Ba4Ge2Se4Te3S (space group Pm, monoclinic)
functional: MACE-MPA-0 (machine-learned potential)
average volume per atom: 34.4 Å³ per atom

Ta2HfC3(001) slab (space group Immm, orthorhombic), 19.2 Å film
functional: GGA-PBE
average nearest-neighbor distance: 2.230 Å
slab thickness between the outermost nuclei: 17.71 Å
shortest interatomic distance: 2.116 Å

Sb4Se3Te3, Bi substituting for Te (site 2 of 3) in a sheet, 16.7% Bi
functional: GGA-PBE
vertical distance between the top and bottom atoms: 7.363 Å
doped-site bond distance d_avg, averaged over the 3 nearest neighbours: 3.019 Å
ΔA_atom/A_atom: -0.098 %

Pb3Ge8C (space group Pm, monoclinic), P incorporated on the Ge sublattice (site 7 of 8), 12.5% P
functional: GGA-PBEsol
average DOS within approximately ±0.4 eV of the Fermi level: 0.348 states/eV per atom